Calculated properties

a mean-field microkinetic model on rev-vdW-DF2 (worse than guessing on published processes) gives the WF6/SiH(CH3)3 thermal ALD process for W on W(110) (doses: 10 Pa for 2 s then 100 Pa for 10 s, with 5 s purges) (remark: this model missed its lab check; saturation is unsure, as dense layers rebuild the surface; no growth of W, with solid C favoured; that may be false, as this functional puts deposition too far uphill) a net growth per cycle (GPC) of W at 100 °C of 0.00 atoms/nm², a net growth per cycle (GPC) of W at 200 °C of 0.00 atoms/nm², a net growth per cycle (GPC) of W at 300 °C of 0.00 atoms/nm² and a net growth per cycle (GPC) of W at 400 °C of 0.00 atoms/nm².